Relaxed structures from a DFT study of these cases:
- C on O's site with added H near the interface of amorphous HfO2 on amorphous InGa3Zn2O8
- C on O's site near the interface of amorphous HfO2 on amorphous InGa3Zn2O8

They can include metastable forms and reference structures, such as a clean host or a free molecule. Learned potentials proposed many of the starting structures, and made any amorphous part.

A periodic cell (CGa30HHf40In10O159Zn20, charge +5), relaxed in HSE06:
261
Lattice="11 0 0 0 11 0 0 0 25.96" pbc="T T T"
O 6.379 8.39 0.025
Ga 0.92 4.893 0.18
O 0.648 1.385 0.383
Ga 1.903 9.333 0.529
O 4.459 10.916 0.63
O 4.61 5.717 0.733
O 0.626 8.046 0.845
Zn 4.943 1.821 0.916
O 10.367 5.836 0.945
O 3.528 8.426 0.897
In 9.752 2.427 0.987
O 7.808 9.938 1.345
O 1.929 5.595 1.624
O 7.288 5.816 1.708
Zn 7.401 0.822 1.761
Zn 7.206 7.93 1.767
In 9.877 9.801 1.824
O 1.109 10.363 1.886
O 3.262 1.937 1.991
Zn 5.822 4.528 2.034
Ga 1.482 1.298 2.08
Ga 4.637 9.733 2.064
O 6.33 2.589 2.159
Zn 2.769 3.817 2.169
Ga 0.607 6.804 2.294
O 9.159 7.756 2.308
O 9.444 0.871 2.442
In 3.581 6.772 2.405
O 0.902 3.124 2.475
O 9.063 3.703 2.48
Ga 9.033 5.584 2.488
O 5.383 8.071 2.798
O 5.881 0.034 2.967
O 4.197 4.706 3.22
O 1.821 7.842 3.24
O 3.441 10.165 3.405
Zn 4.172 1.02 3.537
Zn 7.709 2.941 3.574
O 10.714 5.783 3.553
Ga 1.6 9.696 3.643
Ga 0.37 4.106 3.945
O 1.222 0.747 3.981
O 10.383 9.613 3.974
O 8.295 6.03 4.243
In 10.147 0.762 4.446
Ga 6.837 10.634 4.449
In 9.146 7.921 4.459
O 3.812 6.824 4.646
Ga 5.627 7.845 4.643
O 7.234 8.89 4.677
O 8.117 0.918 4.968
O 3.755 2.059 5.046
O 10.357 2.938 4.981
Ga 3.632 4.935 4.97
O 6.847 3.595 5.115
O 1.82 4.595 5.101
O 1.772 9.401 5.507
Ga 7.373 5.258 5.574
Ga 2.885 8.001 5.704
In 2.036 1.257 5.813
O 6.148 6.561 5.814
O 5.908 0.254 5.928
Zn 5.259 2.783 5.939
O 4.637 8.722 6.208
O 9.838 7.765 6.435
O 10.832 0.184 6.486
Zn 0.132 9.18 6.516
O 4.295 4.402 6.603
Ga 7.482 1.093 6.735
Ga 10.473 3.267 6.764
Zn 1.602 5.225 6.957
Ga 4.725 10.39 6.992
O 2.13 7.15 7.137
O 1.111 2.502 7.181
O 3.061 0.129 7.285
O 8.092 5.33 7.326
O 10.744 4.953 7.404
Zn 5.825 7.483 7.416
O 6.343 2.292 7.523
O 9.096 2.305 7.581
Ga 9.605 6.392 7.599
O 8.258 10.776 7.88
Ga 9.951 0.575 8.014
In 7.58 3.707 8.527
Ga 4.245 4.398 8.468
O 0.518 9.431 8.529
Ga 2.133 10.312 8.636
O 5.596 10.493 8.617
O 4.666 6.614 8.68
Zn 1.903 2.279 8.832
O 2.513 5.022 8.763
Ga 2.943 7.117 8.796
O 7.14 7.947 8.834
O 3.846 2.607 9.144
Ga 7.225 9.747 9.079
Zn 5.444 1.456 9.154
O 3.278 9 9.243
O 5.833 4.469 9.375
O 9.964 7.006 9.375
O 10.215 0.878 9.801
Ga 0.356 8.139 9.844
O 2.027 0.544 9.984
O 7.177 2.231 10.043
In 6.303 6.405 10.03
O 1.74 6.948 10.204
O 1.274 3.162 10.433
O 8.101 4.998 10.423
Ga 8.604 1.229 10.55
Ga 1.785 5.034 10.554
Ga 4.072 9.713 10.725
O 7.782 10.589 10.734
O 4.739 0.535 10.917
Ga 9.491 6.071 10.925
Zn 0.542 10.982 11.128
In 3.26 2.214 11.194
O 5.724 9.064 11.329
O 0.403 9.052 11.45
Zn 7.116 3.58 11.521
O 3.278 4.348 11.497
O 0.039 5.178 11.551
O 5.375 6.425 11.817
Ga 6.262 10.786 11.763
In 10.877 3.001 11.891
O 8.842 2.338 12.052
O 3.152 9.477 12.287
Ga 4.555 5.001 12.58
C 9.081 7.139 12.586
O 0.05 1.018 12.68
Ga 1.669 8.43 12.662
O 5.928 3.795 12.939
Zn 5.821 7.912 12.91
O 2.773 1.444 12.979
O 2.044 6.614 13.019
H 8.881 3.861 13.13
O 7.955 7.453 13.073
O 5.913 0.255 13.434
O 10.089 7.197 13.361
Zn 3.882 10.87 13.534
Zn 9.308 1.142 13.601
O 0.95 3.55 13.623
O 9.329 4.503 13.687
Hf 0.441 5.462 13.803
Hf 1.327 1.526 14.387
O 4.305 5.312 14.401
O 1.766 8.556 14.515
O 5.045 7.962 14.644
O 8.336 0.092 14.891
Hf 3.165 7.021 14.876
Zn 8.495 6.831 15.034
Hf 5.787 4.011 15.116
O 2.725 10.976 15.112
O 4.882 2.143 15.188
O 10.165 2.152 15.178
O 7.484 2.743 15.193
O 0.266 10.88 15.207
Hf 6.523 0.919 15.288
O 1.698 5.709 15.401
O 7.311 5.357 15.633
O 10.14 5.722 15.561
Hf 9.138 3.874 15.775
O 5.239 10.443 15.816
O 2.202 2.29 16.052
O 7.888 8.245 16.186
Hf 1.449 9.575 16.29
Hf 9.702 0.469 16.353
Hf 5.954 8.632 16.381
Hf 3.853 0.926 16.544
O 2.959 7.99 16.688
O 10.977 7.964 16.749
O 0.005 3.903 17.099
O 5.535 4.04 17.119
Hf 0.567 6.038 17.071
O 5.391 6.995 17.405
O 5.886 1.174 17.493
O 8.452 4.209 17.64
O 10.841 10.278 17.613
O 2.728 10.536 17.677
Hf 1.801 3.126 17.803
Hf 6.869 5.592 17.844
Hf 9.303 8.53 17.804
O 8.379 10.369 17.798
O 9.547 1.746 17.896
O 2.2 5.105 18.024
O 3.515 2.106 18.246
O 5.488 9.375 18.296
O 8.28 6.926 18.59
Hf 3.794 8.041 18.595
O 1.005 1.598 18.786
Hf 5.419 2.868 18.843
Hf 9.956 3.583 18.927
O 10.73 5.771 18.916
O 1.733 7.675 19.096
Hf 10.11 0.328 19.317
Hf 6.5 10.946 19.337
O 6.161 4.778 19.503
Hf 2.745 0.467 19.564
O 10.138 8.508 19.63
O 7.056 2.103 19.747
O 3.879 6.429 19.737
O 4.782 0.891 20.01
O 0.895 3.83 20.032
Hf 1.784 5.745 19.972
O 3.35 9.48 20.119
O 8.84 4.546 20.24
O 0.858 10.74 20.311
O 8.399 10.844 20.302
O 9.908 2.078 20.47
O 4.378 3.407 20.523
Hf 9.468 6.517 20.469
Hf 0.974 8.773 20.682
O 6.227 9.788 21.057
O 2.463 1.691 21.212
Hf 7.638 3.263 21.329
Hf 4.788 5.304 21.27
O 0.425 6.773 21.3
O 8.074 7.692 21.321
Hf 0.623 2.321 21.518
O 2.673 5.55 21.765
Hf 4.463 9.058 21.926
Hf 8.18 9.628 21.916
O 10.338 9.44 22.032
Hf 4.304 2.049 22.108
O 6.684 4.89 22.051
O 5.356 7.18 22.055
O 2.38 8.394 22.166
O 9.187 5.707 22.42
O 6.313 2.128 22.508
O 4.235 10.983 22.539
O 8.755 2.859 22.951
O 4.299 3.997 22.954
Hf 7.312 6.669 22.963
O 0.547 3.526 23.071
Hf 1.723 6.74 23.14
O 0.505 0.974 23.22
O 7.331 8.671 23.573
O 8.767 10.78 23.561
Hf 10.765 10.177 23.813
Hf 9.703 4.433 23.897
O 0.45 8.22 24.024
O 4.362 8.936 24.032
O 3.259 1.758 24.084
Hf 7.212 2.174 24.407
O 3.202 6.347 24.426
O 0.387 5.802 24.511
O 5.896 5.953 24.495
Hf 3.995 10.873 24.574
O 6.152 0.317 24.65
Hf 1.336 2.217 24.66
O 8.625 6.446 24.701
Hf 4.235 4.484 24.848
O 1.985 10.333 24.968
O 8.171 3.85 25.152
Hf 7.578 9.982 25.199
O 5.546 3.011 25.4
Hf 10.27 7.37 25.42
Hf 4.751 7.464 25.353
O 10.776 3.516 25.495
O 9.694 9.402 25.534
O 2.418 3.829 25.577
Zn 7.312 5.435 25.81
O 8.267 1.218 25.893

A periodic cell (CGa30HHf40In10O159Zn20, charge +4, net moment 1 μB), relaxed in HSE06:
261
Lattice="11 0 0 0 11 0 0 0 25.96" pbc="T T T"
O 6.366 8.362 0.033
Ga 0.914 4.873 0.167
O 0.71 1.387 0.431
Ga 1.903 9.339 0.572
O 4.62 5.699 0.745
O 4.469 10.896 0.653
Zn 4.971 1.799 0.922
O 10.382 5.849 0.95
O 0.494 8.159 0.928
O 3.526 8.416 0.915
In 9.797 2.397 1.042
O 7.867 9.877 1.332
O 1.937 5.601 1.589
O 7.298 5.785 1.741
Zn 7.458 0.771 1.762
Zn 7.195 7.905 1.788
In 9.916 9.699 1.893
O 3.316 1.953 2.031
Zn 5.825 4.5 2.041
O 1.203 10.363 1.975
Ga 1.55 1.287 2.127
Ga 4.675 9.733 2.102
O 6.315 2.573 2.22
Zn 2.784 3.829 2.155
Ga 0.628 6.796 2.292
O 9.522 0.797 2.432
In 3.618 6.742 2.442
O 9.106 7.687 2.418
O 0.932 3.114 2.518
O 9.054 3.667 2.529
Ga 9.034 5.56 2.557
O 5.386 8.043 2.86
O 5.963 0.013 2.963
O 4.205 4.706 3.245
O 1.893 7.832 3.184
O 3.563 10.224 3.493
Zn 4.31 1.117 3.581
Zn 7.684 2.911 3.649
O 10.75 5.773 3.559
Ga 1.777 9.675 3.695
O 1.31 0.741 4.028
Ga 0.416 4.111 3.99
O 10.332 9.568 4.073
In 10.203 0.76 4.433
O 8.339 5.924 4.37
Ga 6.878 10.615 4.479
In 9.098 7.861 4.555
O 3.836 6.751 4.737
Ga 5.633 7.767 4.725
O 7.207 8.862 4.757
O 8.135 0.966 4.893
O 3.836 2.253 5.045
O 10.429 2.941 5.039
Ga 3.664 4.836 5.029
O 1.849 4.559 5.16
O 6.896 3.534 5.27
O 1.812 9.227 5.523
In 2.099 1.431 5.806
Ga 7.46 5.188 5.767
O 5.915 0.329 5.903
O 6.185 6.475 5.907
Ga 2.919 7.86 5.873
Zn 5.272 2.858 6.161
O 4.668 8.653 6.276
O 10.957 0.237 6.387
Zn 0.092 9.182 6.372
O 9.818 7.731 6.531
Ga 7.525 1.212 6.675
Ga 10.51 3.302 6.825
O 4.184 4.421 6.815
Ga 4.794 10.363 6.96
Zn 1.742 5.054 7.121
O 3.126 0.135 7.157
O 1.224 2.644 7.24
O 2.217 6.985 7.304
O 9.119 2.271 7.526
O 10.829 4.962 7.527
O 8.193 5.216 7.53
Zn 5.701 7.333 7.517
O 8.29 10.713 7.602
O 6.431 2.306 7.685
Ga 9.661 6.383 7.753
Ga 9.973 0.492 7.869
O 0.547 9.477 8.367
Ga 2.213 10.237 8.474
O 5.638 10.469 8.599
Ga 4.392 4.47 8.735
In 7.778 3.532 8.828
O 7.091 7.898 8.77
Zn 1.951 2.211 8.896
O 4.632 6.485 8.907
Ga 7.341 9.704 8.88
Zn 5.348 1.38 9.134
O 2.539 5.058 9.146
Ga 2.856 7.059 9.051
O 3.38 8.951 9.127
O 3.902 2.662 9.249
O 9.953 7.149 9.524
O 10.336 0.763 9.575
O 6.113 4.504 9.611
O 2.187 0.44 9.831
Ga 0.213 8.494 9.855
In 6.373 6.561 10.233
O 6.921 1.489 10.333
O 1.578 7.337 10.403
O 8.065 10.258 10.498
Ga 8.837 1.016 10.603
O 1.255 2.771 10.648
O 8.786 3.035 10.694
Ga 4.082 9.629 10.69
Ga 1.862 4.539 10.775
Zn 0.663 0.329 11.067
O 4.591 0.384 11.123
Ga 9.976 6.354 11.227
In 3.191 1.919 11.338
O 8.179 5.948 11.302
O 5.771 9.093 11.329
O 0.212 4.994 11.449
Ga 6.467 10.841 11.429
O 0.296 9.39 11.518
O 3.383 3.989 11.719
Zn 6.957 2.794 11.783
O 5.228 6.491 11.915
In 10.428 3.065 12.042
H 7.971 5.41 12.077
O 3.161 8.953 12.132
O 9.975 0.969 12.172
Ga 1.507 7.938 12.321
Ga 4.594 4.968 12.644
O 1.946 0.86 12.691
O 10.708 7.101 12.752
O 6.823 0.892 12.868
O 6.052 3.85 12.989
O 2.282 6.35 13.031
Zn 5.371 8.107 12.953
C 8.319 9.144 13.147
Zn 10.068 10.148 13.102
O 7.874 8.064 13.424
O 1.036 3.387 13.502
O 9.569 4.341 13.543
Zn 2.807 10.195 13.478
Hf 0.476 5.376 13.776
O 1.778 8.538 14.351
Hf 1.176 1.617 14.478
O 4.371 5.253 14.485
Hf 6.562 0.894 14.787
O 4.944 8.029 14.78
Zn 8.524 6.749 14.883
Hf 3.182 6.955 14.852
O 0.012 10.729 14.892
O 2.559 0 15.145
O 4.885 2.086 15.092
Hf 5.825 3.952 15.122
O 10.299 2.164 15.181
O 7.569 2.577 15.273
O 8.034 10.684 15.332
O 7.383 5.228 15.412
O 1.694 5.63 15.402
O 10.17 5.806 15.447
Hf 9.155 3.907 15.6
O 5.273 10.526 15.57
O 2.261 2.338 15.967
Hf 9.523 0.594 16.157
Hf 1.302 9.483 16.195
O 7.86 7.842 16.279
Hf 3.923 0.876 16.472
Hf 6.105 8.873 16.545
O 2.649 7.863 16.672
O 10.878 8.008 16.726
O 10.995 3.942 17.016
Hf 0.603 6.125 17.045
O 5.538 4.05 17.099
O 5.38 7.14 17.422
O 8.466 4.318 17.521
O 10.399 10.323 17.479
O 5.728 1.144 17.627
O 2.493 10.506 17.6
Hf 1.776 3.145 17.727
O 9.319 1.714 17.846
Hf 6.835 5.654 17.793
Hf 9.109 8.467 17.832
O 7.561 9.79 17.889
O 2.201 5.098 18.019
O 3.445 2.06 18.197
O 5.061 9.543 18.201
Hf 3.672 8.032 18.507
O 0.861 1.636 18.645
O 8.209 6.863 18.729
Hf 5.354 2.868 18.822
Hf 9.894 3.607 18.814
O 10.699 5.737 18.863
O 1.638 7.618 19.062
Hf 10.128 0.423 19.26
Hf 6.416 10.942 19.287
O 6.097 4.836 19.437
Hf 2.697 0.437 19.493
O 10.116 8.427 19.596
O 3.83 6.469 19.736
O 6.966 2.097 19.777
O 0.869 3.815 20.015
Hf 1.756 5.712 19.965
O 4.657 0.893 20.091
O 3.214 9.456 20.102
O 8.807 4.513 20.191
O 0.81 10.718 20.195
O 8.411 10.797 20.155
O 9.864 2.111 20.443
O 4.302 3.422 20.479
Hf 9.447 6.478 20.453
Hf 0.936 8.751 20.642
O 6.187 9.758 21.005
O 2.373 1.654 21.173
Hf 4.773 5.305 21.219
Hf 7.641 3.239 21.328
O 0.407 6.74 21.299
O 8.087 7.68 21.344
Hf 0.572 2.366 21.516
O 2.659 5.529 21.755
Hf 8.144 9.627 21.848
Hf 4.408 9.03 21.899
Hf 4.267 1.998 22.036
O 6.666 4.878 22.002
O 5.335 7.168 22.048
O 10.323 9.433 21.994
O 2.35 8.371 22.155
O 9.148 5.648 22.415
O 6.283 2.122 22.51
O 4.216 10.945 22.544
O 4.288 3.966 22.923
O 8.757 2.816 22.951
Hf 7.283 6.655 22.952
O 0.539 3.529 23.09
Hf 1.711 6.717 23.122
O 0.467 0.968 23.232
O 7.295 8.672 23.535
O 8.727 10.773 23.506
Hf 10.725 10.158 23.776
Hf 9.683 4.408 23.899
O 0.458 8.21 24.024
O 4.343 8.908 24.024
O 3.243 1.723 24.067
Hf 7.2 2.153 24.404
O 3.187 6.322 24.425
O 0.368 5.788 24.504
O 5.879 5.937 24.491
Hf 3.998 10.85 24.58
O 6.154 0.296 24.668
Hf 1.338 2.181 24.669
O 8.606 6.476 24.7
Hf 4.234 4.455 24.806
O 1.994 10.324 25.002
O 8.117 3.873 25.103
Hf 7.575 9.931 25.175
O 5.535 2.988 25.405
Hf 4.721 7.443 25.361
Hf 10.264 7.359 25.403
O 10.754 3.492 25.514
O 9.657 9.375 25.46
O 2.412 3.812 25.559
Zn 7.303 5.453 25.826
O 8.273 1.241 25.918

A periodic cell (CGa30HHf40In10O159Zn20, charge +3), relaxed in HSE06:
261
Lattice="11 0 0 0 11 0 0 0 25.96" pbc="T T T"
O 6.323 8.408 0.008
Ga 0.861 4.94 0.173
O 0.569 1.409 0.459
Ga 1.816 9.372 0.577
O 4.406 10.951 0.646
O 4.518 5.762 0.758
O 0.573 8.046 0.817
Zn 4.822 1.865 0.937
O 3.453 8.474 0.927
In 9.657 2.451 1.036
O 10.262 5.884 0.954
O 7.72 9.961 1.352
O 1.817 5.612 1.657
O 7.205 5.863 1.714
Zn 7.288 0.84 1.775
Zn 7.119 7.966 1.781
In 9.779 9.838 1.891
Zn 5.711 4.576 2.043
O 0.986 10.369 1.951
O 3.163 1.962 2.058
Ga 4.547 9.781 2.105
Ga 1.379 1.321 2.165
O 6.204 2.624 2.171
Zn 2.656 3.845 2.235
Ga 0.466 6.831 2.297
In 3.455 6.815 2.427
O 9.091 7.82 2.377
O 9.357 0.891 2.485
O 8.899 3.7 2.53
Ga 8.916 5.575 2.532
O 0.792 3.138 2.553
O 5.278 8.099 2.834
O 5.79 0.063 3.03
O 1.674 7.888 3.223
O 4.092 4.759 3.261
O 3.344 10.217 3.438
Zn 4.084 1.077 3.626
Zn 7.538 2.908 3.641
O 10.582 5.796 3.564
Ga 1.525 9.722 3.711
Ga 0.264 4.14 4.01
O 1.142 0.765 4.061
O 10.231 9.673 4.11
O 8.156 6.053 4.274
In 10.046 0.83 4.512
In 9.02 7.937 4.52
Ga 6.711 10.639 4.534
O 3.618 6.879 4.672
Ga 5.49 7.837 4.686
O 7.096 8.882 4.748
O 7.975 0.99 4.952
O 10.231 2.982 5.039
Ga 3.51 5 5.012
O 3.658 2.118 5.138
O 1.7 4.657 5.112
O 6.642 3.592 5.166
Ga 7.264 5.231 5.606
O 1.638 9.38 5.571
O 5.907 6.426 5.77
Ga 2.739 7.989 5.846
In 1.943 1.301 5.934
O 5.829 0.209 6.052
Zn 5.066 2.895 6.152
O 4.509 8.675 6.249
O 9.7 7.833 6.508
Zn 10.931 9.328 6.484
O 10.797 0.359 6.561
Ga 7.427 1.138 6.757
Ga 10.35 3.286 6.833
O 3.947 4.511 6.76
Zn 1.539 5.181 7.047
Ga 4.671 10.303 7.132
O 1.079 2.693 7.233
O 3.014 0.117 7.332
O 8.089 5.205 7.279
O 2.013 7.109 7.27
O 10.667 4.984 7.43
Zn 5.427 7.227 7.417
O 6.269 2.289 7.599
Ga 9.496 6.405 7.645
O 9.017 2.271 7.652
O 8.268 10.701 7.671
Ga 9.885 0.5 8.2
O 7.087 7.575 8.444
Ga 7.454 9.346 8.646
O 0.225 9.776 8.601
In 7.576 3.705 8.651
Ga 4.041 4.586 8.671
O 5.729 10.105 8.657
Ga 2.032 10.325 8.692
O 4.373 6.627 8.91
Zn 1.687 2.433 8.958
Ga 2.606 7.228 9.039
O 3.671 2.759 9.114
O 3.292 9.079 9.11
Zn 5.428 1.651 9.239
O 2.249 5.223 9.195
O 5.786 4.563 9.267
O 9.899 7.001 9.387
O 1.885 0.64 9.928
O 9.852 0.903 10.031
In 6.274 6.442 10.032
Ga 10.66 8.629 10.001
O 8.71 9.356 10.076
O 7.126 2.295 10.16
Ga 4.586 9.762 10.335
O 1.358 7.682 10.359
O 8.092 5.002 10.501
O 4.714 0.555 10.624
O 1.038 2.942 10.735
Ga 1.678 4.698 10.899
Ga 8.283 1.161 10.962
Ga 9.5 6.117 10.99
O 6.038 8.704 11.014
Zn 0.446 0.383 11.137
In 3.271 1.975 11.114
O 3.325 4.09 11.555
O 0.026 5.192 11.624
Ga 7.685 9.305 11.597
O 0.192 9.435 11.748
Zn 7.299 3.696 11.781
O 5.454 6.287 11.882
O 3.546 9.092 11.94
Ga 1.789 8.241 12.13
O 7.425 0.014 12.161
O 8.566 2.265 12.428
In 10.546 2.966 12.364
Ga 4.623 4.839 12.544
C 9.037 7.089 12.717
Zn 5.194 7.997 12.687
O 3.159 1.101 12.93
O 2.08 6.528 12.886
O 8.286 8.241 12.902
O 0.283 1.064 12.958
O 5.914 3.636 13.069
H 8.493 6.291 13.245
O 10.275 7.296 13.39
Zn 10.432 10.255 13.439
O 1.252 3.617 13.524
Zn 3.338 10.256 13.526
O 9.701 4.296 13.781
Hf 0.372 5.48 13.836
Hf 7.371 0.966 14.112
O 2.107 8.71 14.145
Hf 1.944 1.897 14.291
O 4.234 5.298 14.31
O 4.946 8.029 14.585
O 8.848 10.79 14.568
Hf 3.135 6.962 14.709
O 5.753 1.915 15.067
O 6.167 10.527 15.135
Hf 5.326 3.852 15.236
Zn 9.7 7.83 15.198
O 0.172 10.353 15.205
O 2.944 0.035 15.321
O 8.574 2.19 15.307
O 1.678 5.686 15.351
O 3.204 2.887 15.544
O 7.069 4.911 15.6
O 10.144 5.898 15.648
Hf 8.949 4.189 15.727
O 0.712 1.803 15.894
Hf 9.94 0.795 16.081
O 8.073 8.087 16.137
Hf 6.133 8.72 16.2
Hf 1.611 9.457 16.179
Hf 4.713 0.592 16.313
O 2.69 7.663 16.6
O 10.989 8.083 16.727
O 0.011 4.009 16.994
Hf 0.671 6.139 17.095
Hf 1.878 2.976 17.236
O 5.309 3.976 17.232
O 4.623 9.684 17.166
O 5.477 7.144 17.401
O 9.819 10.39 17.565
O 8.456 4.328 17.68
O 5.98 1.093 17.782
O 3.512 1.766 17.898
O 9.6 1.855 17.859
Hf 6.77 5.519 17.863
O 2.12 10.161 17.914
O 2.17 4.844 18.036
Hf 8.854 8.58 17.98
O 7.111 9.547 18.099
Hf 3.694 8.05 18.415
O 1.069 1.796 18.7
O 8.123 6.814 18.737
Hf 5.263 2.783 18.912
Hf 10.089 3.643 18.864
O 10.753 5.754 18.893
O 1.709 7.554 19.052
Hf 10.201 0.494 19.241
Hf 2.7 0.492 19.388
Hf 6.556 0.047 19.467
O 6.138 4.675 19.544
O 3.899 6.412 19.621
O 10.085 8.367 19.599
O 6.987 2.096 19.868
Hf 1.804 5.643 19.946
O 3.664 9.445 19.94
O 4.673 0.979 20.084
O 8.502 10.766 20.135
O 8.863 4.493 20.218
O 0.844 10.707 20.179
O 0.733 3.946 20.347
O 9.907 2.088 20.48
O 4.141 3.459 20.465
Hf 9.443 6.442 20.461
Hf 0.841 8.728 20.57
O 6.263 9.86 21.123
O 2.353 1.609 21.185
Hf 4.751 5.338 21.211
Hf 7.619 3.335 21.33
O 0.398 6.756 21.313
O 8.106 7.694 21.362
Hf 0.574 2.367 21.58
O 2.698 5.651 21.749
Hf 4.434 9.074 21.862
Hf 8.208 9.632 21.901
O 5.334 7.215 22.016
O 2.337 8.461 22.032
O 10.341 9.475 22.003
Hf 4.193 2.038 22.061
O 6.62 4.932 22.053
O 9.112 5.654 22.432
O 6.216 2.191 22.518
O 4.186 10.981 22.54
O 4.221 4.005 22.925
O 8.693 2.86 22.975
Hf 7.268 6.691 22.965
Hf 1.687 6.819 23.089
O 0.499 3.517 23.197
O 0.452 0.99 23.292
O 8.744 10.792 23.544
O 7.326 8.7 23.562
Hf 10.734 10.198 23.814
Hf 9.652 4.425 23.926
O 0.421 8.255 24.008
O 4.277 8.931 24.024
O 3.185 1.754 24.085
Hf 7.109 2.206 24.404
O 3.135 6.374 24.42
O 0.342 5.838 24.501
O 5.82 5.98 24.504
O 6.094 0.323 24.638
Hf 3.944 10.873 24.568
Hf 1.28 2.223 24.729
O 8.565 6.473 24.703
Hf 4.159 4.511 24.804
O 1.921 10.367 25.015
O 8.088 3.873 25.162
Hf 7.533 10.003 25.191
O 5.452 3.038 25.407
Hf 10.221 7.397 25.398
Hf 4.67 7.486 25.375
O 9.641 9.425 25.541
O 10.703 3.551 25.575
O 2.362 3.855 25.597
Zn 7.247 5.469 25.814
O 8.175 1.244 25.91
